| formula | system | functional | remark | log10 of the uptake rate on Cu(111) over that on SiOCH (250 °C) | log10 of the uptake rate on Cu(111) over that on SiOCH (400 °C) | log10 of the uptake rate on Cu(111) over that on SiOCH (550 °C) |
|---|---|---|---|---|---|---|
| bare Cu(111) versus methylated amorphous SiO2 (a model of SiOCH), with 2.8 Si-CH3 and 1.4 OH per nm² | initial uptake of Si2Cl6 after the inhibitor (dimethylamino)trimethylsilane (100 Pa; a full layer wherever it stays), precursor at 10 Pa | transition-state theory on r2SCAN+rVV10 (no better than guessing on published processes) | this method missed its lab check on sticking probabilities; first steps on ideal surfaces, not a film's selectivity; one patch of a glass that a learned potential made; the slab may have a lower form; this approach missed its lab check on selectivity; uptake on Cu(111) may be too low; uptake on SiOCH may be too low | 9.6 | 7.8 | 6.4 |